DFT results

DD-PBE0 on HSE06 geometries run on baddeleyite-type HfO₂, Sn_{Hf}–Cuᵢ center, charge +2, spin 1/2, about C1 symmetry, nucleus: Cu with 4 O at 1.90 to 1.93 Å, 1 Sn at 2.53 Å and 1 Hf at 2.56 Å, part of the defect and with the most spin finished: Voronoi spin population of the atom = 0.632 electrons